r2SCAN gives Ga2GeS5 in Imm2 a formation energy of -0.64 eV/atom.